Computed values

GGA-PBEsol run on KCuThS3 (Cmcm) finished: D_calc = 4.92 g/cm³